DFT results

Zr(NEtMe)4 adsorbed on bare TiN(100), 0.56 intact molecules per nm²; r2SCAN+rVV10; length of the shortest adsorbate-to-surface N-Ti bond: 2.31 Å; length of the shortest adsorbate-to-surface Zr-N bond: 2.32 Å; largest change in zirconium-nitrogen bond length on adsorption: 0.169 Å; largest change in carbon-nitrogen bond length on adsorption: 0.025 Å; largest change in carbon-hydrogen bond length on adsorption: -0.014 Å